Computed values

Compound; System; Functional; Remark; Mean optical permittivity
tetragonal (P42/nmc) HfO₂ doped with Sn on 6.25% of the cation sites, plus uncompensated vacancies on 1.56% of the O sites; unstressed, disorder represented by a single Hf₃₀Sn₂O₆₃ quasirandom cell; DFT (LDA); "not checked against measurements; the tetragonal cell is distorted, and is tetragonal only on average"; 5.26
polar orthorhombic (Pca21) ZrO2 with Lu on 6.25% of the cation sites and Nb on 6.25% of the cation sites; stress-free, one quasi-random Zr28Lu2Nb2O64 cell; DFT-HSE06; not checked against measurements; 4.71
(In, Nb) co-doped monoclinic HfO₂ (P21/c) with 12.5% In and 12.5% Nb on the cation sites; unstressed, disorder represented by a single Hf₂₄In₄Nb₄O₆₄ quasirandom cell; DFT-HSE06; not checked against measurements; 4.42
t-phase HfO₂ (P42/nmc) with 3.12% Ba (cation-site basis) and 1.56% compensating O vacancies (O-site basis); coherent with the (001) plane of the polar phase at 0% biaxial strain, in its own most stable orientation, one SQS supercell (Hf₃₁BaO₆₃); DFT (LDA); "not checked against measurements; the tetragonal cell is distorted, and is tetragonal only on average"; 5.14
monoclinic HfO₂ (P21/c) alloyed with Ce at 3.12% of the metal sites; unstressed, disorder represented by a single Hf₃₁CeO₆₄ quasirandom cell; DFT-PBEsol; not checked against measurements; 5.03
orthorhombic Pca2_1 ZrO₂ with Y and Ga on 3.12% and 3.12% of the cation sites and compensating V_O on 1.56% of the O sites; unstressed, disorder represented by a single Zr₃₀YGaO₆₃ quasirandom cell; DFT-HSE06; not checked against measurements; 4.61
tetragonal P42/nmc phase of HfO₂ with 25% Zr on cation sites, the dopants filling neighbouring cation planes one after another, planes normal to the polar phase's c axis; Hf₂₄Zr₈O₆₄ supercell, zero stress; r2SCAN+rVV10; not checked against measurements; 4.85
t-phase ZrO₂ (P42/nmc) with 6.25% Lu (cation-site basis) and 1.56% compensating O vacancies (O-site basis); coherent with the (111) plane of the polar phase at 0% biaxial strain, in its own most stable orientation, one SQS supercell (Zr₃₀Lu₂O₆₃); DFT-r2SCAN; not checked against measurements; 5.00
polar orthorhombic (Pca21) Hf₀.₂₅Zr₀.₇₅O₂; unstressed, disorder represented by a single Zr₂₄Hf₈O₆₄ quasirandom cell; r2SCAN+rVV10; not checked against measurements; 4.98
tetragonal polymorph of ZrO₂ (P42/nmc) with 6.25% of its cation sites taken by La and 6.25% by Ta; coherent with the (001) plane of the polar phase at +2% biaxial strain, in its own most stable orientation, one SQS supercell (Zr₂₈La₂Ta₂O₆₄); DFT (LDA); "not checked against measurements; the tetragonal cell is distorted, and is tetragonal only on average"; 5.45
polar orthorhombic (Pca21) HfO2 with Al on 6.25% of the cation sites and V on 6.25% of the cation sites; stress-free, one quasi-random Hf28Al2V2O64 cell; r2SCAN+rVV10; not checked against measurements; 4.86
m-ZrO₂ (space group P21/c) with substitutional Gd at 3.12% and Sc at 3.12% of cation sites plus charge-compensating vacancies at 1.56% of O sites; unstressed, disorder represented by a single Zr₃₀GdScO₆₃ quasirandom cell; DFT-r2SCAN; not checked against measurements; 4.79
t-phase HfO₂ (P42/nmc) with 6.25% Y (cation-site basis) and 1.56% compensating O vacancies (O-site basis); coherent with the (001) plane of the polar phase at +1% biaxial strain, in its own most stable orientation, one SQS supercell (Hf₃₀Y₂O₆₃); DFT-r2SCAN; "not checked against measurements; the tetragonal cell is distorted, and is tetragonal only on average"; 4.54
monoclinic (P21/c) ZrO2 with Sn on 12.5% of the cation sites; stress-free, one quasi-random Zr28Sn4O64 cell; DFT-PBEsol; not checked against measurements; 5.27
(Y, Nb) co-doped monoclinic HfO₂ (P21/c) with 12.5% Y and 12.5% Nb on the cation sites; unstressed, disorder represented by a single Hf₂₄Y₄Nb₄O₆₄ quasirandom cell; DFT-PBEsol; not checked against measurements; 5.14
t-phase ZrO₂ (P42/nmc) with 6.25% Zn (cation-site basis) and 3.12% compensating O vacancies (O-site basis); unstressed, disorder represented by a single Zr₃₀Zn₂O₆₂ quasirandom cell; DFT-PBEsol; not checked against measurements; 5.46
(Lu, Ta) co-doped monoclinic ZrO₂ (P21/c) with 12.5% Lu and 12.5% Ta on the cation sites; unstressed, disorder represented by a single Zr₂₄Lu₄Ta₄O₆₄ quasirandom cell; r2SCAN+rVV10; not checked against measurements; 4.90
HfO₂ (polar orthorhombic Pca2₁) doped with Lu on 18.8% of the cation sublattice and charge-balanced by vacancies on 4.69% of O sites; unstressed, disorder represented by a single Hf₂₆Lu₆O₆₁ quasirandom cell; r2SCAN+rVV10; "not checked against measurements; the polar phase is strongly distorted; a more distorted form of the stress-free polar phase is lower"; 4.55
t-phase Hf₀.₅Zr₀.₅O₂ (P42/nmc) with 6.25% Lu (cation-site basis) and 1.56% compensating O vacancies (O-site basis); coherent with the (111) plane of the polar phase at -2% biaxial strain, in its own most stable orientation, one SQS supercell (Hf₁₅Zr₁₅Lu₂O₆₃); r2SCAN+rVV10; "not checked against measurements; the tetragonal cell is distorted, and is tetragonal only on average"; 4.84
tetragonal (P42/nmc) ZrO2 with Mg on 3.12% of the cation sites and W on 3.12% of the cation sites; stress-free, one quasi-random Zr30MgWO64 cell; DFT (LDA); not checked against measurements; 5.58
t-phase (P42/nmc) Hf₀.₅Zr₀.₅O₂ with Ca dopants on 3.12% of cation sites and both compensating (1.56%) and uncompensated (3.12%) vacancies on the O sublattice; unstressed, disorder represented by a single Zr₁₆Hf₁₅CaO₆₁ quasirandom cell; DFT-HSE06; "not checked against measurements; the tetragonal cell is distorted, and is tetragonal only on average"; 4.86
t-phase HfO₂ (P42/nmc) with 3.12% Mg (cation-site basis) and 1.56% compensating O vacancies (O-site basis); coherent with the (001) plane of the polar phase at -2% biaxial strain, in its own most stable orientation, one SQS supercell (Hf₃₁MgO₆₃); DFT-r2SCAN; "not checked against measurements; the tetragonal cell is distorted, and is tetragonal only on average; the cell is held, and may deform if free"; 4.60
tetragonal (P42/nmc) HfO2 with Sc on 3.12% of the cation sites and Nb on 3.12% of the cation sites; stress-free, one quasi-random Hf30ScNbO64 cell; DFT-r2SCAN; "not checked against measurements; the tetragonal cell is distorted, and is tetragonal only on average"; 4.71
t-phase Hf₀.₅Zr₀.₅O₂ (P42/nmc) with 3.12% Ca (cation-site basis) and 1.56% compensating O vacancies (O-site basis); coherent with the (001) plane of the polar phase at 0% biaxial strain, in its own most stable orientation, one SQS supercell (Zr₁₆Hf₁₅CaO₆₃); r2SCAN+rVV10; not checked against measurements; 4.86
tetragonal (P42/nmc) ZrO2 with Al on 6.25% of the cation sites and compensating vacancies on 1.56% of the O sites; clamped to the polar phase's (111) plane at -1% biaxial strain, in its own lowest orientation, one quasi-random Zr30Al2O63 cell; r2SCAN+rVV10; not checked against measurements; 4.96
t-phase ZrO₂ (P42/nmc) with 6.25% Cd (cation-site basis) and 3.12% compensating O vacancies (O-site basis); unstressed, disorder represented by a single Zr₃₀Cd₂O₆₂ quasirandom cell; DFT (LDA); not checked against measurements; 5.52
orthorhombic Pca2_1 ZrO₂ with Y and Ti on 6.25% and 3.12% of the cation sites and compensating V_O on 1.56% of the O sites; unstressed, disorder represented by a single Zr₂₉Y₂TiO₆₃ quasirandom cell; DFT-HSE06; not checked against measurements; 4.62
polar orthorhombic (Pca21) HfO₂ with La on 3.12% of the cation sites and F on 1.56% of the anion sites; unstressed, disorder represented by a single Hf₃₁LaO₆₃F quasirandom cell; DFT-r2SCAN; not checked against measurements; 4.67
polar orthorhombic (Pca21) ZrO2 with N on 3.12% of the anion sites and F on 3.12% of the anion sites; Zr₃₂O₆₀N₂F₂ supercell, zero stress; DFT-HSE06; not checked against measurements; 4.71
Gd,F-codoped monoclinic HfO₂ (P21/c) with Gd on 6.25% of cation sites and F on 3.12% of anion sites; unstressed, disorder represented by a single Hf₃₀Gd₂O₆₂F₂ quasirandom cell; DFT-HSE06; not checked against measurements; 4.18
t-phase ZrO₂ (P42/nmc) with 12.5% La (cation-site basis) and 3.12% compensating O vacancies (O-site basis); coherent with the (001) plane of the polar phase at 0% biaxial strain, in its own most stable orientation, one SQS supercell (Zr₂₈La₄O₆₂); DFT-PBEsol; "not checked against measurements; the tetragonal cell is distorted, and is tetragonal only on average"; 5.44
polar orthorhombic (Pca21) ZrO₂ with Ga on 3.12% of the cation sites and Ta on 3.12% of the cation sites; unstressed, disorder represented by a single Zr₃₀GaTaO₆₄ quasirandom cell; DFT-HSE06; not checked against measurements; 4.68